DFT results

atomic N adsorbed on Ge(111), with one Cl on each top Ge atom, coverage 0.80 per nm² / r2SCAN+rVV10 (remark: a bond of the surface opens) / shortest N(adsorbate)-Ge(surface) bond length: 1.88 Å